First-principles data

compound, space group, method, result
Ba3Ac2PuN6, C2/m, r2SCAN meta-GGA, electron DOS effective mass 1.2 m_e; effective conduction band density of states (300 K) 3.3e+19 cm⁻³; ΔE to next CB (same spin) 0.21 eV; energy separation to the opposite-spin conduction band minimum 0.02 eV; hole effective mass 0.88 m_e; hole density-of-states effective mass 0.85 m_e
Ag2TeSe2S, Cc, r²SCAN+rVV10, electron DOS effective mass 1.0 m_e; effective conduction band density of states (300 K) 2.7e+19 cm⁻³; energy distance from the lowest conduction band to the next 0.12 eV; hole effective mass 0.55 m_e; hole density-of-states effective mass 1.1 m_e; effective density of states for holes at T = 300 K 2.7e+19 cm⁻³
Rb4ZrS4, P4_2/nmc, r²SCAN+rVV10, electron DOS effective mass 0.90 m_e; effective conduction band density of states (300 K) 2.2e+19 cm⁻³; energy distance from the lowest conduction band to the next 0.14 eV; hole effective mass 6.0 m_e; hole density-of-states effective mass 8.9 m_e; effective density of states for holes at T = 300 K 6.6e+20 cm⁻³
Na2PtO3, Fddd, r2SCAN meta-GGA, electron DOS effective mass 3.1 m_e; effective conduction band density of states (300 K) 1.4e+20 cm⁻³; energy distance from the lowest conduction band to the next 0.10 eV; hole effective mass 2.4 m_e; hole density-of-states effective mass 2.5 m_e; effective density of states for holes at T = 300 K 1e+20 cm⁻³
Tl4ScPu3S8, R-3m, r²SCAN+rVV10, electron DOS effective mass 20 m_e; effective conduction band density of states (300 K) 2.3e+21 cm⁻³; ΔE to next CB (same spin) 0.00 eV; hole effective mass 35 m_e; hole density-of-states effective mass 15 m_e; effective density of states for holes at T = 300 K 1.4e+21 cm⁻³
NpSnF6, Fm-3m, r2SCAN meta-GGA, electron DOS effective mass 31 m_e; effective conduction band density of states (300 K) 4.4e+21 cm⁻³; ΔE to next CB (same spin) 0.12 eV; splitting between the top valence band and the next same-spin band 0.00 eV
K3ScMo3O12, Pca2_1, r2SCAN meta-GGA, electron DOS effective mass 5.7 m_e; effective conduction band density of states (300 K) 3.4e+20 cm⁻³; energy distance from the lowest conduction band to the next 0.00 eV; hole effective mass 20 m_e; hole density-of-states effective mass 14 m_e; effective density of states for holes at T = 300 K 1.3e+21 cm⁻³
beryllium oxide, I4/m, r2SCAN meta-GGA, electron DOS effective mass 0.63 m_e; effective conduction band density of states (300 K) 1.2e+19 cm⁻³; energy distance from the lowest conduction band to the next 3.22 eV; hole effective mass 1.7 m_e; hole density-of-states effective mass 2.3 m_e; effective density of states for holes at T = 300 K 8.7e+19 cm⁻³
C18H8F6N2, P2_1/c, r²SCAN+rVV10, electron DOS effective mass 7.4 m_e; effective conduction band density of states (300 K) 5.1e+20 cm⁻³; energy distance from the lowest conduction band to the next 0.00 eV; hole effective mass 1.7 m_e; hole density-of-states effective mass 5.2 m_e; effective density of states for holes at T = 300 K 3e+20 cm⁻³
MgCo4O8, R3m, r²SCAN+U, electron DOS effective mass 6.4 m_e; effective conduction band density of states (300 K) 4.1e+20 cm⁻³; ΔE to next CB (same spin) 0.21 eV; hole effective mass 17 m_e; hole density-of-states effective mass 17 m_e; effective density of states for holes at T = 300 K 1.8e+21 cm⁻³
Ca2(PO4)Br, Pbcm, r2SCAN meta-GGA, electron DOS effective mass 0.50 m_e; effective conduction band density of states (300 K) 8.8e+18 cm⁻³; energy distance from the lowest conduction band to the next 0.60 eV; hole effective mass 1.2 m_e; hole density-of-states effective mass 8.0 m_e; effective density of states for holes at T = 300 K 5.6e+20 cm⁻³
CaMg30NiO32, P4/mmm, r²SCAN+U, electron DOS effective mass 10 m_e; effective conduction band density of states (300 K) 8.5e+20 cm⁻³; ΔE to next CB (same spin) 0.04 eV; energy separation to the opposite-spin conduction band minimum 0.76 eV; hole effective mass 8.6 m_e; hole density-of-states effective mass 4.3 m_e
Eu2ClF3, P-4m2, r2SCAN meta-GGA, electron DOS effective mass 0.31 m_e; effective conduction band density of states (300 K) 4.4e+18 cm⁻³; ΔE to next CB (same spin) 0.58 eV; energy separation to the opposite-spin conduction band minimum 0.47 eV; hole density-of-states effective mass 41 m_e; effective density of states for holes at T = 300 K 6.6e+21 cm⁻³
YBiO4, P2_1/c, r2SCAN meta-GGA, electron DOS effective mass 0.45 m_e; effective conduction band density of states (300 K) 7.5e+18 cm⁻³; energy distance from the lowest conduction band to the next 1.25 eV; hole effective mass 5.1 m_e; hole density-of-states effective mass 7.6 m_e; effective density of states for holes at T = 300 K 5.2e+20 cm⁻³
CsGdS2, P6_3/mmc, r²SCAN+rVV10, electron DOS effective mass 1.0 m_e; effective conduction band density of states (300 K) 2.5e+19 cm⁻³; ΔE to next CB (same spin) 0.00 eV; hole effective mass 1.5 m_e; hole density-of-states effective mass 3.9 m_e; effective density of states for holes at T = 300 K 1.9e+20 cm⁻³
YBi15Ti12O48, P1, r2SCAN meta-GGA, electron DOS effective mass 1.7 m_e; effective conduction band density of states (300 K) 5.7e+19 cm⁻³; energy distance from the lowest conduction band to the next 0.16 eV; hole effective mass 4.1 m_e; hole density-of-states effective mass 3.7 m_e; effective density of states for holes at T = 300 K 1.8e+20 cm⁻³